DFT results

RPBE//rev-vdW-DF2 predicts that *SiHCl → *SiCl + *H on the Co/Si-terminated CoSi2(110) facet (remark: the top lies below the separated reactants or products) has an activation barrier from the adsorbed reactant of -0.03 eV. RPBE ΔSCF on r2SCAN+rVV10 geometries gives a C atom (in C5CrO5; bonded to O and Cr, and to 2 Ru and Al of the surface; one of 2 alike) of reacted Cr(CO)6 (split into C5CrO5 (on Al and Ru) and CO (on Al and Ru)) on pristine RuAl (110) facet (coverage 1.00 per nm²) (remark: not checked against measurements; other products may be lower) a core-level C 1s binding-energy shift (relative to C bonded to O and Cr in gaseous Cr(CO)6, after adding the adsorbate-free surface's work function) of -3.63 eV. hybrid DFT (HSE06) predicts that interstitial Mo in monoclinic HfO2 (P21/c) (charge -3, spin 1/2, about C1 symmetry, nucleus: O with 3 Hf at 2.05 to 2.10 Å, 2.97 Å from the atom with the most spin) (remark: this charge is never the stable one) has a net p spin on the atom (in its PAW sphere) of 0.032 electrons. DFT (r2SCAN) predicts that the (312) twin boundary in θ-CuAl2 has a radius of the largest interstitial hole, to the nearest nucleus of 1.99 Å. CCSD(T)//ωB97X-D3(BJ) gives the gas-phase dissociative electron attachment e⁻ + Si(NMe2)(OEt) → Si(OEt)⁻ + NMe2 (remark: not checked against measurements) a thermochemical threshold energy at 0 K of 3.57 eV. HSE06 on r2SCAN+rVV10 geometries predicts that tetragonal (P42/nmc) HfO2 with C on 6.25% of the cation sites (stress-free, one quasi-random Hf30C2O64 cell) (remark: not checked against measurements; the tetragonal cell is distorted, and is tetragonal only on average) has a highest filled level relative to the polar Pca21 phase's (aligned at the anions) of -0.07 eV and a lowest empty level relative to the polar Pca21 phase's (aligned at the anions) of 0.06 eV. DFT (r2SCAN) predicts that an O atom (bonded to 2 Ga and 1 Zn; 3.44 Å from the defect) at interstitial H (charge -1; as a hydroxyl; nearest metals Zn at 2.4 Å, Zn at 2.4 Å, Ga at 2.5 Å, In at 2.9 Å and Ga at 2.9 Å) in amorphous InGaZnO4 with a low mass density of 5.53 g cm⁻³ (remark: not checked against measurements; a learned potential made the glass; metals trap two of the electrons, and in HSE06 such forms are almost never as stable as charge +1; includes a lasting rearrangement of the glass; without the cell's charged background, about 0.2 eV higher per unit of positive charge; with the core hole its sign may differ) has an initial-state O 1s binding-energy shift (relative to its element's mean in the defect-free film) of -0.21 eV and an initial-state O 1s binding-energy shift (relative to the same atom without the defect) of -0.01 eV. LAK on r2SCAN geometries gives a Zn atom (bonded to 5 O at 1.99 to 2.15 Å) in amorphous multicomponent oxide with In, Ga and Zn cations in a mole ratio of 3:2:1 (defect-free, quenched sample 1) (remark: such values missed their lab check; a learned potential made the glass) a quadrupole coupling C_Q of ⁶⁷Zn of 18.2 MHz.